Simulation summary

Crystal  Space group  System  Functional  Remark  Result
YInSe3  P3m1  -  rVV10  -  calculated bandgap 0.59 eV
SrPt2Cd4  P4_2/mnm  iridium incorporated on the platinum sublattice (Ir_Pt), 1 out of 8  r2SCAN+rVV10  doubtful: it includes the strain energy of another functional's geometry  substitutional energy 1.44 eV
Zr2Cr3Si  P6_3/mmc  manganese incorporated on the chromium sublattice (Mn_Cr), 1 out of 18  v2-sregTM  -  density of states N(E) averaged over approximately EF ± 0.4 eV 0.881 states/eV per atom
Rb2NaRhBr6  P-3m1  neutral fluorine interstitial (F_i), 30-site supercell  DFT (r2SCAN)  doubtful  net μ_spin per cell 1 Bohr magnetons; highest spin moment of any atom 0.283 Bohr magnetons
(11-20)-oriented Mg4Pt2GaSi surface  P-6m2  8.6 Å slab  DFT (r2SCAN)  -  E_vac − EF 4.22 eV
TcSi  P213  neutral Si vacancy, 32-atom cell  hybrid DFT (HSE06)  -  density of states N(E) averaged over approximately EF ± 0.4 eV 0.520 states/eV per atom
(110)-oriented MgNb2Rh3 surface  P4/mmm  6.2 Å slab  hybrid DFT (HSE06)  -  E_vac − EF 4.46 eV
CuIrCl6  C2/m  neutral Ir vacancy, 32-atom cell  r2SCAN+D3(BJ)  -  average nearest-neighbor outward relaxation at the defect site 0.159 angstrom; maximum host-atom displacement Δr_max 0.439 angstrom